Calculated properties

## heterosite FePO4, temperature: 300 K
r2SCAN+U results
cubic forces at classical thermal displacements percent of harmonic: 13
four phonon percent of heat carrying phonons scattering: 5
tunnelling percent of conductivity: 4